{"compound": "Mn21O40", "space_group": "No. 1", "method": "r2SCAN+U", "calculated E_gap [eV]": 0.9}
{"compound": "Ag40BiSb7S32", "space_group": "Cm", "method": "r2SCANh", "calculated E_gap [eV]": 1.6}
{"compound": "TcV8", "space_group": "No. 148", "method": "DFT-r2SCAN", "calculated E_gap [eV]": 0.0}
{"compound": "Sr2HgZn2P2O14Te2", "space_group": "No. 14", "method": "DFT-HSE06", "calculated E_gap [eV]": 4.6}
{"compound": "YInAs2O8", "space_group": "No. 119", "method": "DFT-r2SCAN", "calculated E_gap [eV]": 3.4}
{"compound": "MgPb2O5", "space_group": "No. 63", "method": "DFT-r2SCAN", "calculated E_gap [eV]": 0.7}
{"compound": "Hg3Rb2Se4", "space_group": "No. 72", "method": "DFT-HSE06", "calculated E_gap [eV]": 2.1}
{"compound": "Ni4Co3Hf2", "space_group": "No. 69", "method": "DFT-r2SCAN", "calculated E_gap [eV]": 0.0}